Simulation summary

formula  space group  case  functional  remark  result
CoNi2Si6  C2/m  As-for-Si substitution (4-fold site), on 1 of 24 sublattice sites  vdW-DF  doubtful: the k-mesh, or the interpolation on it, may be too coarse  near-Fermi-level density of states (DOS, window half-width ≈ 0.4 eV) 0.218 states/eV per atom
tetragonal scheelite bismuth vanadate  I41/a  (101) surface, 9.3-Å-thick slab  HISS  -  calculated lowest direct band-gap energy E_dir 4.447 eV